Simulation summary

Task: estimate the r2SCAN result for RbBa$_{2}$Os$_{3}$O$_{12}$ (rubidium barium osmium oxide) [R$\bar{3}$m, no. 166].
Answer: spin polarization of the current -100 %

Q: What does r2SCAN give for Na$_{5}$Cu$_{3}$(PO$_{4}$)$_{4}$ [P$\bar{1}$, no. 2]?
A: The spin polarization of the current is -100 %.

Q: What does r2SCAN+U give for Sr2NiO3Cl [P4/nmm]?
A: The spin polarization of the current is 100 %.

Q: What does r2SCAN+U give for Br9 Cs3 Na1 Pu2 [P-3m1, trigonal]?
A: The spin polarization of the current is 100 %.

Task: estimate the r2SCAN+U result for Ba$_{2}$CaCu$_{2}$MoO$_{8}$ [P4/mmm, no. 123].
Answer: spin polarization of the current 4 %

Q: What does r2SCAN give for RbSr$_{2}$F$_{6}$ (rubidium strontium fluoride) [Fmmm, no. 69]?
A: The spin polarization of the current is -100 %.

Task: estimate the r2SCAN+rVV10 result for YbS$_{2}$Cl$_{2}$ [P$\bar{1}$, no. 2].
Answer: spin polarization of the current 64 %

Q: What does r2SCAN+rVV10 give for PaHBr$_{2}$ [R3m, no. 160]?
A: The spin polarization of the current is 100 %.

Task: estimate the r2SCAN+rVV10 result for CsCe$_{2}$Se$_{5}$ (cesium cerium selenide) [Cmcm, no. 63].
Answer: spin polarization of the current 89 %

Q: What does r2SCAN give for CePa$_{9}$O$_{20}$ (cerium protactinium oxide) [P$\bar{1}$, no. 2]?
A: The spin polarization of the current is 97 %.

Task: estimate the r2SCAN+U+rVV10 result for Cs2CrCl4 [I4/mmm].
Answer: spin polarization of the current 100 %

Task: estimate the r2SCAN result for C2 K2 O6 Rb1 [R-3m, rhombohedral].
Answer: spin polarization of the current -100 %